Calculated properties

Task: estimate the HSE06 ΔSCF on r2SCAN+rVV10 geometries result for a Mo atom (bonded to 6 F, and to O of the surface) of intact adsorbed MoF6 on hydroxylated wurtzite ZnO(0001) surface with 5.6 OH per nm² in bridge sites (surface coverage 0.92 nm⁻²) (remark: not checked against measurements; the slab has an unscreened polarization field; partly dissociated, with a bond stretched by over 18%; a bond of the surface opens; less sure, as electrons probably drifted into a level that the hole pulls down; less sure for a transition metal in a compound).
Answer: Mo 3d5/2 binding energy shift relative to Mo bonded to 6 F in gas-phase MoF6 -6.87 eV